First-principles data

ordered Ta₀.₅Nb₀.₅C (P4/mmm, No. 123) by GGA-PBE (remark: doubtful: it includes the strain energy of another functional's geometry) → mixing enthalpy with respect to Fm-3m TaC and Fm-3m NbC -3.151 meV per atom